DFT results

Al vacancy near the pseudomorphic Al0.25Ga0.75N/GaN(0001) interface, in Al0.25Ga0.75N, 4.2 Å from interface 1 (GaN (0001), Ga face, against Al0.25Ga0.75N), 4 N first neighbours; HSE06 (remark: one site in one model; this method missed its lab check); A_iso(14N) of the atom with the highest spin population, q = -1: 18.5 MHz
N on O's site near the interface of SiO2 on Si3N4, 0.3 Å into the amorphous Si3N4 from interface 2, at a site bonded to 2 Si; HSE06 (remark: one site in one model; this method missed its lab check); A_iso(14N) of the atom with the highest spin population, q = 0: 28.1 MHz
N on O's site near the interface of amorphous Al2O3 on amorphous InGaZnO4, 2.7 Å into the amorphous InGaZnO4 from interface 2, at a site bonded to 1 Ga + 2 In + 1 Zn; HSE06 (remark: one site in one model; this method missed its lab check); A_iso(14N) of the atom with the highest spin population, q = +2: 44.2 MHz
an O vacancy with added N near the interface of monoclinic HfO2(001) on amorphous SiO2, 0.6 Å into the amorphous SiO2 from interface 1; HSE06 (remark: one site in one model; this method missed its lab check); A_iso(14N) of the atom with the highest spin population, q = 0: 21.7 MHz
Ga_Si near the interface of the Si3N4-capped polar faces of GaN, 4.0 Å into amorphous Si3N4 from interface 1 (Ga face, (0001), of GaN), site bonded to 4 N; HSE06 (remark: one site in one model; this method missed its lab check); A_iso(14N) of the atom with the highest spin population, q = 0: 25.2 MHz
an O vacancy with added NH near the interface of amorphous Al2O3 on β-Ga2O3(-201), 1.1 Å into the amorphous Al2O3 from interface 1; HSE06 (remark: one site in one model; the passivant doesn't stay bonded at the defect; this method missed its lab check); A_iso(14N) of the atom with the highest spin population, q = +1: 25.5 MHz
O vacancy with added N near the interface of amorphous Al2O3 on ZnO(11-20), 0.5 angstroms inside the ZnO from interface 1; HSE06 (remark: one site in one model; this method missed its lab check); A_iso(14N) of the atom with the highest spin population, q = +3: 18.1 MHz
O vacancy with added N near the interface of orthorhombic Hf0.5Zr0.5O2(100) on amorphous Al2O3, depth in a-Al2O3 = 0.7 Å, relative to interface 1; HSE06 (remark: one site in one model; this method missed its lab check); A_iso(14N) of the atom with the highest spin population, q = 0: 18.1 MHz
N on O's site near the interface of amorphous SiO2 on amorphous InGaZnO4, 5.5 Å into the amorphous SiO2 from interface 1, at a site bonded to 2 Si; HSE06 (remark: one site in one model; this method missed its lab check); A_iso(14N) of the atom with the highest spin population, q = +3: 46.7 MHz
O vacancy with added NH near the interface of amorphous HfO2 on single-layer WS2, depth in a-HfO2 = 1.1 Å, relative to interface 1; HSE06+D3(BJ) (remark: one site in one model; this method missed its lab check); A_iso(14N) of the atom with the highest spin population, q = +1: 31.8 MHz